DFT results

r2SCAN predicts that a nanosheet of Bi3SbO2S4 has a mean distance to the nearest neighbour of 2.346 Å, a height between the outermost atoms of 3.332 Å, a lattice constant a of 4.181 Å, a lattice constant b of 10.35 Å, a mean distance from Sb to its 3 nearest neighbours of 2.121 Å and a mean distance from Bi to its 3 nearest neighbours of 2.536 Å.